Simulation summary

PBE+D3(BJ) gives a sheet of Bi3SbSeTe5 [Cm] (2 layers) a mean nearest-neighbor separation of 3.001 angstrom, a thickness d from the bottommost to the topmost atom of 17.71 angstrom and a mean interlayer d-spacing of 10.10 angstrom. GGA-PBEsol predicts that Zr2InC MAX phase(11-20) surface (8.3 Å film) has a mean nearest-neighbor separation of 2.407 angstrom, a height difference between the highest and lowest nuclei in the film of 6.533 angstrom and a shortest interatomic distance of 2.149 angstrom. GGA-PBEsol predicts that the (1 1 0) surface of AlN (aluminum nitride) [F-43m] (4.6 Å film) has a mean nearest-neighbor separation of 1.823 angstrom, a height difference between the highest and lowest nuclei in the film of 3.099 angstrom and a shortest interatomic distance of 1.791 angstrom. GGA-PBEsol gives the (110) surface of Mo3MnAl2 [P4mm] (4.4 Å film) (remark: doubtful) a mean nearest-neighbor separation of 2.438 angstrom, a height difference between the highest and lowest nuclei in the film of 2.514 angstrom and a shortest interatomic distance of 2.215 angstrom. r2SCAN meta-GGA predicts that Mo2CSi(1 0 0) surface [Pmn21] (8.9 Å film) has a mean nearest-neighbor separation of 2.118 angstrom, a height difference between the highest and lowest nuclei in the film of 7.723 angstrom and a shortest interatomic distance of 1.910 angstrom. GGA-PBEsol predicts that ordered Mg0.5Zn0.5O(11-20) surface [R3m] (9.7 Å film) has a mean nearest-neighbor separation of 1.926 angstrom, a height difference between the highest and lowest nuclei in the film of 8.103 angstrom and a shortest interatomic distance of 1.848 angstrom. r2SCAN meta-GGA gives fergusonite YNbO4(0 1 0) surface [C2/c] (10.9 Å film) a mean nearest-neighbor separation of 1.929 angstrom, a height difference between the highest and lowest nuclei in the film of 10.13 angstrom and a shortest interatomic distance of 1.836 angstrom. GGA-PBE gives the (0 0 1) surface of NaTl intermetallic [Fd-3m] (13.4 Å film) a mean nearest-neighbor separation of 3.342 angstrom, a height difference between the highest and lowest nuclei in the film of 12.06 angstrom and a shortest interatomic distance of 3.309 angstrom. GGA-PBE predicts that Au(1 1 0) surface [Im-3m] (11.7 Å film) has a mean nearest-neighbor separation of 2.853 angstrom, a height difference between the highest and lowest nuclei in the film of 9.332 angstrom and a shortest interatomic distance of 2.847 angstrom. GGA-PBEsol predicts that the (0 1 0) surface of Ca2CuO3 (calcium copper oxide) [Immm] (5.7 Å film) has a mean nearest-neighbor separation of 2.042 angstrom, a height difference between the highest and lowest nuclei in the film of 3.897 angstrom and a shortest interatomic distance of 1.884 angstrom. GGA-PBEsol gives the (110) surface of TaWO4 [I41md] (9.8 Å film) a mean nearest-neighbor separation of 1.954 angstrom, a height difference between the highest and lowest nuclei in the film of 10.08 angstrom and a shortest interatomic distance of 1.881 angstrom. PBE+D3(BJ) predicts that a sheet of ordered Hf0.75Zr0.25S2 [P2/m] (2 layers) has a mean nearest-neighbor separation of 2.544 angstrom, a thickness d from the bottommost to the topmost atom of 8.700 angstrom and a mean interlayer d-spacing of 5.779 angstrom. r2SCAN meta-GGA gives the (11-20) surface of Cs2PtC2 (cesium platinum carbide) [P-3m1] (11.5 Å film) a mean nearest-neighbor separation of 2.154 angstrom, a height difference between the highest and lowest nuclei in the film of 8.822 angstrom and a shortest interatomic distance of 1.268 angstrom. GGA-PBE predicts that the (11-20) surface of NbVN2 (niobium vanadium nitride) [P3m1] (4.7 Å film) has a mean nearest-neighbor separation of 1.897 angstrom, a height difference between the highest and lowest nuclei in the film of 3.314 angstrom and a shortest interatomic distance of 1.845 angstrom. GGA-PBEsol predicts that the (0 0 1) surface of HfZr2N3 (hafnium zirconium nitride) [Immm] (9.6 Å film) has a mean nearest-neighbor separation of 2.190 angstrom, a height difference between the highest and lowest nuclei in the film of 7.817 angstrom and a shortest interatomic distance of 2.145 angstrom. GGA-PBE gives Pb3S2Se(11-20) surface [P-3m1] (4.3 Å film) a mean nearest-neighbor separation of 2.746 angstrom, a height difference between the highest and lowest nuclei in the film of 2.075 angstrom and a shortest interatomic distance of 2.723 angstrom. GGA-PBEsol gives the (1 0 0) surface of TiW intermetallic [Cmmm] (4.7 Å film) a mean nearest-neighbor separation of 2.606 angstrom, a height difference between the highest and lowest nuclei in the film of 2.988 angstrom and a shortest interatomic distance of 2.566 angstrom. GGA-PBEsol predicts that the (11-20) surface of CdHg2Se3 (cadmium mercury selenide) [P3m1] (4.3 Å film) has a mean nearest-neighbor separation of 2.572 angstrom, a height difference between the highest and lowest nuclei in the film of 2.641 angstrom and a shortest interatomic distance of 2.568 angstrom. GGA-PBEsol predicts that the (110) surface of CrRu2Si [Fm-3m] (4.1 Å film) (remark: not the ground state) has a mean nearest-neighbor separation of 2.467 angstrom, a height difference between the highest and lowest nuclei in the film of 2.156 angstrom and a shortest interatomic distance of 2.466 angstrom. PBE+D3(BJ) gives a sheet of BiSb3Se3Te3 [Pm] (2 layers) a mean nearest-neighbor separation of 2.915 angstrom, a thickness d from the bottommost to the topmost atom of 16.96 angstrom and a mean interlayer d-spacing of 9.795 angstrom. GGA-PBE predicts that the (11-20) surface of Y3In2N5 (yttrium indium nitride) [R-3m] (6.9 Å film) has a mean nearest-neighbor separation of 2.219 angstrom, a height difference between the highest and lowest nuclei in the film of 5.157 angstrom and a shortest interatomic distance of 2.180 angstrom. GGA-PBE predicts that the (110) surface of Ta [Im-3m] (7.0 Å film) has a mean nearest-neighbor separation of 2.812 angstrom, a height difference between the highest and lowest nuclei in the film of 4.538 angstrom and a shortest interatomic distance of 2.812 angstrom. PBE+D3(BJ) predicts that a sheet of AsSbSeTe2 [R3m] (3 layers) has a mean nearest-neighbor separation of 2.883 angstrom, a thickness d from the bottommost to the topmost atom of 26.08 angstrom and a mean interlayer d-spacing of 9.635 angstrom. r2SCAN meta-GGA gives Pb3C2Ge(11-20) surface [P3m1] (7.8 Å film) a mean nearest-neighbor separation of 2.305 angstrom, a height difference between the highest and lowest nuclei in the film of 6.436 angstrom and a shortest interatomic distance of 2.217 angstrom.